According to r2SCAN + SOC, holes in BaZn2Sb2 in Pnma (remark: The undoped crystal's own electrons and holes change the coefficient by 10 μV/K or more up to 10¹⁹ per cm³ at 300 K, up to 10²⁰ at 600 K and up to 10²⁰ at 900 K, and the second set's often at heavier doping and lower temperature too. Those values, of which some even have their sign reversed, hang on the overlap, and on giving electrons and holes the same relaxation time. r2SCAN can close a real gap. HSE06 gives these bands a gap of 0.05 eV) has a Seebeck coefficient at 300 K (doping 1e+18 per cm³) of -42 μV/K, a Seebeck coefficient at 300 K (doping 1e+19 per cm³) of -5 μV/K, a Seebeck coefficient at 300 K (doping 1e+20 per cm³) of 71 μV/K and a Seebeck coefficient at 300 K (doping 1e+21 per cm³) of 22 μV/K.
At the r²SCAN level, Sr3SiO5 in P4/ncc shows a percent change of axes for 1 percent of volume (a) of 0.48 and a percent change of axes for 1 percent of volume (c) of 0.04.